α-cristobalite SiO2(101) with 4.9 × 10¹⁴ NH2 cm⁻², etch step (*O)3SiF + HF(g) + H2O(g) → (*O)2SiF2 + *OH + H2O(g) (HF breaking the Si-O back bond, with H2O as the proton's relay), 1.63 nm² supercell by RPBE//r²SCAN+rVV10 (remark: not checked against measurements; a better way to the gas may need less; the surface is metastable, as it has a lower form) -> desorption energy of the gaseous product 0.18 eV